DFT results

Within r2SCAN meta-GGA, orthorhombic TlOF (space group Pnma) is found to have a net spin moment of 0.00 μB per atom.